compound, system, functional, remark, mean energy of the minority-spin V d level in the conduction band (above the valence band edge) [eV], bottom of the minority-spin V d level in the conduction band (above the valence band edge) [eV], top of the minority-spin V d level in the conduction band (above the valence band edge) [eV], filling fraction of the minority-spin V d level resonant with the conduction band [%], share on V of the minority-spin V d level in the conduction band [%]
2H-phase WS2 (P63/mmc) with 12.5% substitution of V for W (dopant density 2.3×10²¹ cm⁻³), "bulk layered crystal, periodic array of neutral dopants, at the undoped r2SCAN+rVV10 lattice, no spin-orbit coupling", r2SCAN on r2SCAN+rVV10 geometries, not checked against measurements, 1.85, 1.09, 2.68, 0.0, 43